First-principles data

Task: estimate the rev-vdW-DF2 result for C3H5NS2 (space group P-1, #2).
Answer: calculated bandgap energy 2.9 eV

Task: estimate the mTASK result for CuCd2GaS4 (space group I-42m, #121).
Answer: calculated bandgap energy 1.8 eV

Q: What does DFT-HSE06 give for Ni4AgSe8 (space group F-43m, #216) (+0.8% strain applied along the [111] axis)?
A: The calculated bandgap energy is 0.0 eV.

Q: What does DFT-HSE06 give for Hg2PbBi5 (space group Cm, #8)?
A: The calculated bandgap energy is 0.0 eV.